First-principles data

Within DFT (PBE), lutetium tantalate (LuTaO4) (space group I-4m2) is found to have a theoretical minimum direct energy gap of 3.012 eV.
indium nitride (InN) (space group P63/mmc) was studied in DFT (PBE), where its bulk modulus K equals 141 GPa. As measured, InN (wurtzite, P63mc) has a bulk modulus of 125 GPa (X-ray diffraction).
Within PBE0, Al3P2As (space group P3m1) (+0.75% [0001] uniaxial strain) is found to have a theoretical minimum direct energy gap of 3.972 eV.
hafnium silicate (HfSiO4) (space group Cmmm) ((001) in-plane biaxial strain of +2.4%, no out-of-plane cell relaxation) was studied in PET-MAD-S 1.6 (machine-learned potential), where its total energy per atom referenced to zero strain equals 20.06 meV atom⁻¹ and its half-trace of the in-plane stress tensor (compression negative) equals 12.38 GPa.